Simulation summary

We ran ωB97M-V//r2SCAN+rVV10 on Zr(NEtMe)4 adsorbed on α-quartz SiO2(0001) with 9.7 geminal silanols per nm² (molecular adsorption, coverage 0.70 nm⁻²) (remark: the same calculation in r2SCAN+rVV10 missed its lab check; at best metastable, as a reacted form is lower in r2SCAN+rVV10) and found that its adsorption energy (negative if bound) is -0.90 eV.
When CCHCHCCHCO(a) → CHCCHCHC(a) + CO(a) on the rhodium (211) surface is calculated with harmonic transition-state theory on r2SCAN+rVV10//rev-vdW-DF2 (remark: the same calculation in rev-vdW-DF2 missed its lab check on barriers; the slab's lower magnetic state isn't used), the log10 of the forward rate constant in s⁻¹ (200 °C) is 7.1, the log10 of the forward rate constant in s⁻¹ (300 °C) is 8.3, the log10 of the forward rate constant in s⁻¹ (400 °C) is 9.1 and the log10 of the backward rate constant in s⁻¹ (300 °C, per site at unit coverages) is -0.7.